DFT results

vdW-DF3-opt2 gives Y₃Sc₃RhPbSi (P6̄) (biaxial ε∥ = -3.6%, (0001) plane) a mean atomic volume of 23 Å³/atom.
r2SCAN meta-GGA gives HfZrMn4 (F-43m) (spins up-up-down-down) a DOS within ~0.2 eV of EF of 0.769 states/eV per atom.